Formula; Symmetry; System; Method; Average nearest-neighbor outward relaxation at the defect site [Å]; Largest host-atom relaxation distance [Å]
HfZr2TiO8; Pm, no. 6; neutral O vacancy (V_O) (site 5 of 8), 24-atom host supercell; DFT-PBE; -0.021; 0.278
SnGe3Te4; Cm, no. 8; neutral Sn vacancy (V_Sn), 32-atom host supercell; DFT-PBEsol; -0.044; 0.356
WGeSi; I4mm, no. 107; neutral Si on the Ge site (Si_Ge), 27-atom host supercell; DFT-PBEsol; -0.024; 0.031
BaSrF4; Pmn21, no. 31; neutral Sr vacancy (V_Sr), 24-atom host supercell; DFT-PBE; 0.244; 0.498
bridgmanite (MgSiO3); Pnma; neutral Si vacancy, 40-atom cell; DFT-PBEsol; 0.161; 0.285
antifluorite disodium oxide; -; neutral Na vacancy (V_Na), 48-atom host supercell; DFT-r2SCAN; 0.174; 0.210
BNbO4; I41/amd, no. 141; neutral B vacancy (V_B), 36-atom host supercell; DFT (LDA); 0.057; 0.068
W3MoS5Se3; Cm, no. 8; neutral S vacancy (V_S) (site 3 of 5), 24-atom host supercell; PBE+D3(BJ); -0.046; 0.072
In6PAs4Sb; Pm, no. 6; neutral In on the As site (In_As) (site 4 of 4), 24-atom host supercell; DFT-r2SCAN; 0.119; 0.144
AlB4N3P2; Cm; neutral N vacancy (site 2 of 3), 30-atom cell; DFT-PBEsol; 0.271; 1.307
YAl2; Fd-3m; neutral Al vacancy, 48-atom cell; DFT-r2SCAN; -0.004; 0.031
InGa3Se3S; P3m1, no. 156; neutral Ga vacancy (V_Ga) (site 3 of 3), 32-atom host supercell; PBE+D3(BJ); -0.449; 0.857
GeSi3O8; P2/m; neutral Si vacancy (site 1 of 2), 48-atom cell; DFT-PBEsol; 0.125; 0.185
In2GaP2Sb; P3m1, no. 156; neutral Sb on the Ga site (Sb_Ga) (next to 1 P and 3 Sb), 36-atom host supercell; DFT-PBEsol; 0.345; 1.208
WMoSe3Te; P3m1, no. 156; neutral W vacancy (V_W) (next to 6 Se), 36-atom host supercell; PBE+D3(BJ); 0.006; 0.064
Ti2WMoSi4; Pmm2, no. 25; neutral W on the Ti site (W_Ti) (next to 4 Mo, 6 Si and 2 Ti), 32-atom host supercell; DFT-PBEsol; -0.001; 0.046